Formula & Space group & Theory & Remark & Result \\
\hline
orthorhombic lead diselenide (PbSe$_2$) & Pnnm, no. 58 & HSE & - & calculated band gap E$_g$ 0.70 eV \\
tetragonal zinc iron fluoride (ZnFe$_2$F$_6$) & P4$_2$/mnm, no. 136 & r²SCAN+U & - & average iron spin moment with its induced spin polarisation included 4 μB \\
SmInSnBr6 & P312 & r²SCAN+rVV10 & - & ΔH$_f$ -1.35 eV per atom \\
orthorhombic cesium cadmium plutonium chloride (CsCdPuCl$_6$) & Imma, no. 74 & r²SCAN+U & - & Pu-projected spin moment magnitude from a calculation with spin-orbit coupling 4.55 μB; total spin moment (SOC included) 4.85 μB per formula unit \\
LaCo & R-3m & r²SCAN + SOC & - & orbital moment of La for c-axis magnetisation -0.003 μB; orbital moment of Co for c-axis magnetisation 0.060 μB; lanthanum orbital moment m$_{orb}$ for S ∥ a -0.001 μB; cobalt orbital moment m$_{orb}$ for S ∥ a 0.059 μB \\
orthorhombic Sc$_3$AsS & Pnma, no. 62 & r²SCAN & - & bulk modulus B 88 GPa \\
monoclinic calcium molybdenum boride (CaMoB$_3$) & P2$_1$/m, no. 11 & r²SCAN & - & optical dielectric constant (real part, 633 nm) 2.3; optical dielectric constant (imaginary part, 633 nm) 18 \\
monoclinic intermetallic Sc$_3$Ni$_4$Ga$_2$ & C2/m, no. 12 & r²SCAN & - & resistivity–mean free path product along the worst axis 24.7 ×10⁻¹⁶ Ω m² \\
monoclinic intermetallic Sc$_3$Zn$_7$Ga$_4$ & C2/m, no. 12 & r²SCAN & - & σ$_{abs}$/V for a small spherical nanoparticle in water at λ = 400–700 nm 12 μm²/μm³; σ$_{abs}$/V for a small spherical nanoparticle in water at λ = 700–1350 nm 3.9 μm²/μm³ \\
NbV2Se4 & C2/m & r²SCAN & - & elastic modulus c$_{11}$ 139 GPa; elastic modulus c$_{12}$ 42.6 GPa; elastic modulus c$_{13}$ 46.2 GPa; elastic modulus c$_{22}$ 116 GPa; elastic modulus c$_{23}$ 41.6 GPa; elastic modulus c$_{33}$ 155 GPa \\
orthorhombic intermetallic MnRh$_6$Al$_5$ & Cmmm, no. 65 & r²SCAN & metallic, and in good metals electrons carry most of the heat & ratio of bulk modulus to shear modulus 1.80; longitudinal sound velocity 6.58 km s⁻¹; transverse sound velocity 3.72 km s⁻¹; average acoustic velocity 4.14 km s⁻¹; Debye characteristic temperature 519 K; κ$_L$,min 1.4 W m-1 K-1 \\
monoclinic intermetallic Ba$_3$Pt$_2$Sn$_4$ & C2/m, no. 12 & r²SCAN & metallic, and in good metals electrons carry most of the heat & ratio of bulk modulus to shear modulus 2.90; longitudinal sound velocity 3.05 km s⁻¹; transverse sound velocity 1.48 km s⁻¹; average acoustic velocity 1.67 km s⁻¹; Debye characteristic temperature 158 K; κ$_L$,min 0.34 W m-1 K-1 \\